First-principles data

According to DFT (r2SCAN), magnesium at the (11-23)[1-100] symmetric tilt grain boundary in hcp ruthenium (solute on the Ru site 0.6 Å away from the interface plane, boundary area of 0.83 nm² per solute atom) (remark: this method missed its lab check) has a segregation energy from substitutional solution in bulk ruthenium (negative when the solute is bound) of -0.92 eV.
At the DFT (r2SCAN) level, P-segregated Ru(0001)/wz-AlN(000-1) coincidence interface, N-terminated (on the most strongly compressed Ru site, 0.76 nm²/solute, 4:3 matched surface cells, rotated 30°, AlN strained by 0.5%/0.5%) (remark: not checked against measurements; an idealized interface, with no sites tried inside the AlN) shows a segregation energy from substitutional solution in bulk ruthenium (negative when the solute is bound) of 0.07 eV.